Computed values

## (100)-oriented NiCu₄ surface in C2/m, monoclinic, film thickness 3.6 Å
DFT-r2SCAN results
remark: doubtful: it includes the strain energy of another functional's geometry
surface energy σ: 1.89 J/m²

## TiCoSi in Pnma, (100) surface, 6.1 Å film
DFT-PBEsol results
D(E) averaged from about 0.2 eV below to about 0.2 eV above EF: 0.895 states/eV per atom

## Ga₅AlP₂As₄ in Pm, monoclinic, neutral missing As atom (v_As) (site 2 of 4), 24-atom host supercell, chemical potentials taken from the elemental phases
DFT (LDA) results
remark: doubtful: it includes the strain energy of another functional's geometry
defect formation enthalpy ΔHf: 3.14 eV

## BeSiP₂ in R3m, rhombohedral
PET-OMAD-S (machine-learned potential) results
heat of formation: -0.32 eV atom⁻¹

## CoPdNiSi₆ in P3m1, trigonal, Ru-for-Ni substitution (Ru_Ni), 1-in-4 replacement
DFT-r2SCAN results
remark: doubtful
D(E) averaged from about 0.4 eV below to about 0.4 eV above EF: 0.219 states/eV per atom

## (110)-oriented RuZnB₄ surface in Pmm2, orthorhombic, film thickness 7.3 Å
DFT-PBE results
mean nearest-neighbour distance: 1.833 Å
slab thickness between the outermost nuclei: 5.560 Å
closest atom–atom distance: 1.620 Å

## Au₃PS₃ in R3c, rhombohedral
DFT-PBEsol results
atomic volume: 20.3 Å³/atom

## Li₄PdCdIn₂ in R3m, rhombohedral, neutral antisite Cd on the Li sublattice (Cd_Li) (site 2 of 4), 32-atom supercell
DFT-PBEsol results
D(E) averaged from about 0.4 eV below to about 0.4 eV above EF: 0.334 states/eV per atom

## CsKBr2 in P-3m1, (11-20) surface, 7.1 Å film
DFT-PBEsol results
electron affinity (EA): 1.55 eV

## (112̄0)-oriented NbMoN₂ surface in P6̄m2, hexagonal, film thickness 8.9 Å
AM05 results
work function Φ: 3.84 eV

## InSe, Zn-for-In substitution (Zn_In) in a sheet, 1-in-24 replacement
DFT-PBE results
remark: doubtful: a missing or small moment may come from starting with too little spin, or none
work function Φ: 5.35 eV

## PdAuSn8 in C222, (010) surface, 17.4 Å film
DFT-PBE results
remark: doubtful
D(E) averaged from about 0.2 eV below to about 0.2 eV above EF: 0.440 states/eV per atom